Computed values

Calculations on AlGaP2 (Pmm2, No. 25) with PET-OMAD-S (machine-learned potential) yield a mean atomic volume of 20.3 Å³ per atom.

Calculations on Al2GaAgCa (I4mm, No. 107) with PBEsol yield a mean atomic volume of 19.6 Å³ per atom.

With r²SCAN+rVV10, we obtain for Bi2SrS4 (R-3m, No. 166) a mean atomic volume of 26.5 Å³ per atom.

With PBEsol, we obtain for Pb2Si5C (Cmm2) a mean atomic volume of 21.3 Å³ per atom.